* near-interfacial O_i defect in an a-SiO₂/a-InGaZnO₄ stack, 1.7 Å into the amorphous InGaZnO4 from interface 2, bonded to 1 O at charge +2, bonded to 1 Ga + 1 In + 1 Zn at charge -2: TASK (remark: one site in one model; one charge is only metastable; the glass itself may hold the carrier; not converged with the cell's size; the same calculation in HSE06 missed its lab check) (+2/+1) charge transition level above the a-InGaZnO₄ VBM -0.25 eV